First-principles data

* anatase TiO2 (I41/amd) with Ce on 6.25% of the Ti sites (1.8×10²¹ cm⁻³), periodic array of neutral dopants, at the undoped r2SCAN lattice, no spin-orbit coupling: LAK on r2SCAN geometries (remark: not checked against measurements) mean energy of the Ce f level in the conduction band (above the valence band edge) 3.28 eV, bottom of the Ce f level in the conduction band (above the valence band edge) 2.90 eV, top of the Ce f level in the conduction band (above the valence band edge) 3.57 eV, filling of the Ce f level in the conduction band 0.0 %, share on Ce of the Ce f level in the conduction band 80 %